Calculated properties

We ran PBE0-D3(BJ) on the gas-phase reaction Ti(SiMe3)Cl3 → TiCl3 + SiMe3 (remark: not checked against measurements) and found that its bond dissociation enthalpy at 298 K is 175.8 kJ/mol and its reaction entropy at 298 K and 1 bar is 178 J/(mol K).